At the N12 level, In4Sn5 in C2/m (remark: doubtful: it includes the strain energy of another functional's geometry) shows a heat of formation of -0.07 eV per atom.
According to DFT (PBEsol), Zr5O8 in R-3m has a heat of formation of -3.06 eV per atom.
According to rVV10, CrCoTe2Br2 in P-1 has a heat of formation of -0.44 eV per atom.
At the hybrid DFT (HSE06) level, Au2Sn2Sb in Cmc21 (remark: doubtful: it includes the strain energy of another functional's geometry) shows a heat of formation of -0.02 eV per atom.
At the DFT (PBEsol) level, tetragonal AlGa₂Fe₅ in I4/mmm shows a heat of formation of -0.16 eV per atom.
At the DFT (PBEsol) level, Y3Sc2AlN6 in Cm shows a heat of formation of -1.70 eV per atom.
According to r2SCAN+D3(BJ), monoclinic Au₂Ag₂As₃PO₈ in Pm has a heat of formation of -0.85 eV per atom.
At the mBEEF level, CsSbF4 in C2 (remark: doubtful: it includes the strain energy of another functional's geometry) shows a heat of formation of -2.74 eV per atom.
According to optB88-vdW, orthorhombic Al₅AsTe₂Se₂ in Immm has a heat of formation of -0.38 eV per atom.
At the DFT (r2SCAN) level, AlIn3Ga4P6Sb2 in Pm shows a heat of formation of -0.36 eV per atom.
According to DFT (r2SCAN), HfZrTiNi4As2P2 in Pm has a heat of formation of -0.94 eV per atom.
According to MACE-MPA-0 (machine-learned potential), tetragonal RuCs₂Cl₄Br₂ in I4/mmm has a heat of formation of -1.33 eV per atom.
At the DFT (r2SCAN) level, cubic PtNi₃Rh₄Ge₄ in P-43m shows a heat of formation of -0.36 eV per atom.
According to hybrid DFT (HSE06), hexagonal RuMgO₃ in P6₃22 has a heat of formation of -1.50 eV per atom.
At the r2SCAN+SOC level, rhombohedral Al₂Y₄La in R-3m (remark: doubtful: it includes the strain energy of another functional's geometry) shows a heat of formation of -0.25 eV per atom.
At the DFT (r2SCAN) level, trigonal Hf₂YBa₃O₉ in P-3m1 shows a heat of formation of -3.43 eV per atom.
According to SevenNet-0 (machine-learned potential), orthorhombic Rh₃Zr₃Hf₂ in Immm (remark: doubtful: it relaxed to a cell whose proportions differ from the given one's by over 8%) has a heat of formation of -0.59 eV per atom.
At the DFT (PBEsol) level, monoclinic W₅MoNb₄Ta₂ in Cm shows a heat of formation of -0.07 eV per atom.
According to r2SCAN+SOC, orthorhombic Al₆Pd₄Nb₅Hf in Amm2 (remark: doubtful: it includes the strain energy of another functional's geometry) has a heat of formation of -0.33 eV per atom.
At the hybrid DFT (HSE06) level, tetragonal Cd₂GeSe₄ in I-42m shows a heat of formation of -0.57 eV per atom.
At the WC level, hexagonal InLa₆Ge₂ in P-62m (remark: doubtful: it includes the strain energy of another functional's geometry) shows a heat of formation of -0.54 eV per atom.
At the PET-OMat-S (machine-learned potential) level, orthorhombic ordered Mg₀.₂₅Zn₀.₇₅Se₀.₅Te₀.₅ in Cmm2 shows a heat of formation of -0.68 eV per atom.
According to DFT (r2SCAN), tetragonal TiRb₂Cl₄Br₂ in I4/mmm has a heat of formation of -2.02 eV per atom.
At the SOGGA level, TlNiGaF6 in P312 (remark: doubtful: it includes the strain energy of another functional's geometry) shows a heat of formation of -2.09 eV per atom.
According to GAM, MgZr5Zn4 in P4/mmm (remark: doubtful: it includes the strain energy of another functional's geometry) has a heat of formation of -0.16 eV per atom.
At the DFT (r2SCAN) level, cubic Sr₄LiB₃N₆ in Im-3m shows a heat of formation of -1.32 eV per atom.
At the hybrid DFT (HSE06) level, rhombohedral perovskite AlBiO₃ shows a heat of formation of -2.13 eV per atom.
According to MS0, Sc3Ga in P63/mmc (remark: doubtful: it includes the strain energy of another functional's geometry) has a heat of formation of -0.31 eV per atom.
At the r2SCAN+D3(BJ)-ATM level, monoclinic ordered InP₀.₈Sb₀.₂ in Cm shows a heat of formation of -0.31 eV per atom.
According to DFT (r2SCAN), hexagonal In₃NiRh₂Y₃ in P-62m has a heat of formation of -0.77 eV per atom.
According to DFT (r2SCAN), orthorhombic FeCuMnGe₃ in Imma has a heat of formation of 0.06 eV per atom.
At the r2SCAN+SOC level, CdHg2Se3 in Cc (remark: doubtful: it includes the strain energy of another functional's geometry) shows a heat of formation of -0.44 eV per atom.